Calculated properties

AlSb in F-43m, in shear on (111) along [11-2], other stresses relaxed / r²SCAN / strain perpendicular to the slip plane at a shear strain of 21% -0.1 % / strain perpendicular to the slip plane at a shear strain of 24.5% -0.3 % / strain perpendicular to the slip plane at a shear strain of 28% -0.7 % / strain perpendicular to the slip plane at a shear strain of 31.5% -1.1 % / strain perpendicular to the slip plane at a shear strain of 35% -1.6 % / strain perpendicular to the slip plane at a shear strain of 38.5% -2.2 %
2H-MoS2 in P63/mmc, F on S's site, net spin 0 μB at charge +1 and 1 μB at charge 0 / DD-r2SCAN (remark: such values missed their lab check) / photon energy of vertical emission on electron capture at charge +1, if radiative 0.51 eV / vertical photoionisation energy for electron release from charge state 0 1.19 eV / vertical luminescence energy for valence-band hole capture, initial defect charge 0 0.18 eV / vertical photoionization energy for hole emission from charge state +1 0.86 eV
diamond cubic elemental silicon in Fd-3m, S_{Si}–Au_{Si}, charge 0, spin 1/2, about Cs symmetry, nucleus: S with 3 Si at 2.31 Å and 1 Au at 2.77 Å, part of the defect, 2.77 Å from the atom with the most spin / HSE (remark: the isotropic part lacks core polarization) / ³³S principal hyperfine coupling constant of smallest magnitude -0.11 MHz / intermediate-magnitude principal value of the ³³S hyperfine tensor -1.39 MHz / ³³S principal hyperfine coupling constant of largest magnitude -1.80 MHz
4H-carborundum, V_{C}–Ga_{Si}, 4H polytype, charge 0, spin 1/2, on the hexagonal site of Si and the quasi-cubic site of C, about Cs symmetry, nucleus: C with 4 Si at 1.88 to 1.91 Å, 1.89 Å from the atom with the most spin / PBEsol on HSE06 geometries / ¹³C isotropic hyperfine parameter a_iso 25.1 MHz / dipolar ¹³C hyperfine coupling constant T (A∥ = a_iso + 2T) 2.14 MHz / integrated spin magnetization in the atom's Voronoi volume 0.027 electrons
wurtzite aluminium nitride in P6_3mc, Ge_{Al}–Be_{Al}, charge 0, atom: N with 1 Ge at 1.86 Å, 2 Al at 1.90 Å and 1 Be at 1.92 Å, 1.9 Å from the defect / HSE06 ΔSCF on r2SCAN geometries (remark: such values missed their lab check) / ΔEB(N 1s) relative to the perfect crystal 0.29 eV
gas-phase abstraction Cu(P(CH3)3)(acac) + CH3 → Cu(CH3C(O)CHC(CH2)O)(P(CH3)3) + CH4, acac: acetylacetonate / r2SCAN-D4//ωB97X-D3(BJ) (remark: the same calculation in ωB97M-V missed its lab check on transition metals' reaction enthalpies) / enthalpy change from reactants to products at 298 K -48.5 kJ mol⁻¹
SiCl4 on nickel-terminated δ-Ni2Si(100) (axes b < a < c) with a pre-existing SiCl coverage of 3.8 per nm², slab cell with a surface area of 1.05 nm² / r2SCAN+rVV10//rev-vdW-DF2 (remark: the same calculation in rev-vdW-DF2 missed its lab check on clean surfaces) / Ead (negative = bound) -1.06 eV / adsorption energy penalty vs. the clean surface (positive = weaker binding) 0.09 eV
alpha-Al2O3 in R-3c, Nb on Al's site, charge 0, spin 1, about C3 symmetry, nucleus: Nb with 6 O at 2.04 to 2.13 Å, part of the defect and with the most spin / PBEsol on HSE06 geometries (remark: transition-metal guests' couplings missed their lab check; the orbital term is left out, and may be large) / anisotropic hyperfine constant b of ⁹³Nb (A∥ = a + 2b) -40.9 MHz
heavily iodine-doped ZnSe (F-43m, 1.4×10²¹ dopant atoms/cm³ on 6.25% of the selenium sites), non-SOC calculation, ordered array of neutral impurities, host at its undoped r2SCAN lattice constants / LAK on r2SCAN geometries (remark: not checked against measurements) / electron–dopant scattering potential (rms matrix element × cell volume) for states 1.11 Å⁻¹ apart and 1.25 eV from the band edge 28 eV Å³
amorphous indium gallium oxide with an atomic In:Ga ratio of 1:2, Ga atom (with a share of the trapped electrons; neighbours O at 1.92, 1.94, 2.00 and 2.04 Å; nearest metal Ga at 2.49 Å; 3.25 Å from the defect) at interstitial H (charge -1; as a hydroxyl; nearest metals Ga at 2.4 Å, In at 2.6 Å, Ga at 2.7 Å, Ga at 2.8 Å and Ga at 3.1 Å) / LAK on r2SCAN geometries (remark: such values missed their lab check; a learned potential made the glass; metals trap two of the electrons, and in HSE06 such forms are almost never as stable as charge +1; includes a lasting rearrangement of the glass) / ⁷¹Ga C_Q -14.7 MHz / ηQ 0.21
c-boron monoarsenide, Ni_{B}, spin magnetic moments of 2 and 1 μB in charge states -1 and -2, respectively / r²SCAN (remark: such energies were too low in their lab check) / vertical photoionisation energy for electron release from charge state -2 0.15 eV / vertical luminescence energy for valence-band hole capture, initial defect charge -2 1.23 eV
gaseous Zn(SiH3)2, name: bis(silyl)zinc / binary-encounter-Bethe (BEB) theory on G0W0 levels//ωB97X-D3(BJ) (remark: this method missed its lab check) / peak electron-impact TICS 12.8 Å²
intermediate of the gas-phase protolysis Rh(hfac)(CO)2 + (CH3)2NNH2 → Rh(CH3N(CH3)NH)(CO)2 + Hhfac, singlet, whose only reacting bonds are the old H-N and the new Rh-N; Hhfac: hexafluoroacetylacetone (enol), hfac: hexafluoroacetylacetonate / ωB97X-D3(BJ) / d(H–O) for the bond formed by the reaction 1.56 angstrom / hydrogen-oxygen bond order from Mayer analysis for the bond that the reaction forms 0.21
reaction CH4* → CH3* + H* on Al/Co-terminated CoAl(110) precovered with 7.7 CH3 per nm², slab cell with a surface area of 0.91 nm² / harmonic transition-state theory on r2SCAN+rVV10//rev-vdW-DF2 (remark: the same calculation in rev-vdW-DF2 missed its lab check on clean surfaces' barriers; the barrier may be too high, as the path starts above the reactants' lowest state; the program warned about an electronic state; the slab's lower magnetic state isn't used) / log10 kf(200 °C) in s⁻¹ -3.1 / log10 kf(300 °C) in s⁻¹ -0.9 / log10 kf(400 °C) in s⁻¹ 0.6 / decadic logarithm of the reactive sticking coefficient at 300 °C in the absence of blocking by the layer -12.3
monoclinic hafnium dioxide in P2_1/c, H_{i}–Ta_{Hf}, charge 0, atom: Ta with 1 H at 1.73 Å and 7 O at 1.97 to 2.29 Å, part of the defect / HSE06 ΔSCF on r2SCAN geometries (remark: such values missed their lab check, which had only other elements; the frozen core may make Ta's shifts 10 to 20% too large) / Ta 4f core-level binding energy shift relative to substitutional Ta on the Hf site in charge state +1 -1.27 eV
aqueous Si-O scission with OH⁻ as the etching species (Si(OSiH3)F2-OSiH3 cluster for SiO2), associative path, 1 extra explicit water, 1 M etchant / LC-ωPBE-D3(BJ)/SMD//B3LYP-D4 (remark: this method missed its lab check; with so few waters the barrier may be far off) / overall free-energy barrier ΔG‡ (25 °C, largest climb from the reactants or any earlier minimum) 67.7 kJ mol⁻¹ / log10(k_Eyring/s⁻¹) per bond at 25 °C with 1 mol/L etchant 0.9
beta-Si3N4 in P63/m, C on Si's site next to a vacancy of N, on the N site with 3 Si neighbours at a mean 1.73 Å, net spin 0 μB at charge +1 and 1 μB at charge 0 / DD-r2SCAN + one-dimensional multiphonon theory with HSE06 coupling (remark: such values missed their lab check badly, and real capture can be far faster) / direct MPE hole capture cross section at room temperature (initial charge 0) 5.4e-22 cm²
amorphous Ga-Zn oxide (Ga:Zn = 1:5), O atom (bonded to 1 Ga and 3 Zn; 2.64 Å from the defect) at an O vacancy with one H 2.3 Å away (charge -1; as H on metal; the missing O was bonded to 2 Ga and 1 Zn; the metals nearest to the vacant site are Ga at 1.6 Å, Ga at 1.8 Å, Zn at 2.5 Å, Zn at 2.9 Å and Zn at 3.3 Å) / r²SCAN (remark: not checked against measurements; a learned potential made the glass; metals trap two of the electrons, and in HSE06 such forms are almost never as stable as charge +1; without the cell's charged background, about 0.2 eV higher per unit of positive charge; with the core hole its sign may differ) / O 1s BE shift (initial state only) vs. mean O BE of the defect-free film 0.24 eV / defect-induced initial-state shift in the O 1s binding energy of the same atom -0.32 eV
Ta4N3 in I4/mmm, Zn on N's site, vacancy-ordered rock-salt structure, the lowest of the inequivalent sites / r²SCAN / Zn Bader charge -1.19 e / Zn magnetic moment 0 Bohr magnetons / relaxation volume ΔV_rel 12.1 Å^3 / shortest zinc-tantalum distance 2.39 angstrom
intermediate of the gas-phase ligand exchange Ni(Me-amd)2 + AlH3 → NiH(Me-amd) + AlH2(Me-amd), singlet, with both the old and the new bonds; Me-amd: N,N'-dimethylacetamidinate / ωB97X-D3(BJ) (remark: spin-contaminated) / d(Al–N) for the bond formed by the reaction 1.89 angstrom / aluminum-nitrogen bond order from Mayer analysis for the bond that the reaction forms 0.76
a single Ag adatom at a B step (with a triangular microfacet) of Re(0001) / RPBE (remark: the same calculation in r2SCAN+rVV10 missed its lab check on metal adatoms) / energy change on adsorbing a free atom at the step's foot (negative if bound) -2.355 eV
amorphous In-Ga-Zn oxide (In:Ga:Zn = 2:1:3), O atom (bonded to 2 In and 2 Zn at 1.97 to 2.29 Å), defect-free, quenched sample 4 / r²SCAN (remark: such values missed their lab check; a learned potential made the glass) / ¹⁷O quadrupole coupling C_Q (eQV_zz/h) 3.09 MHz / ηQ 0.24
amorphous gallium zinc oxide with an atomic Ga:Zn ratio of 5:1, O atom (bonded to 3 Ga at 1.85 to 2.02 Å), quenched structure 8, no defects / r²SCAN (remark: such values missed their lab check; a learned potential made the glass) / ¹⁷O quadrupole coupling C_Q (eQV_zz/h) 4.61 MHz / ηQ 0.51
gaseous Sb(tBu)Cl2⁺, doublet, cation of: (tert-butyl)dichloroantimony / ωB97X-D3(BJ) / ZPE 3.345 eV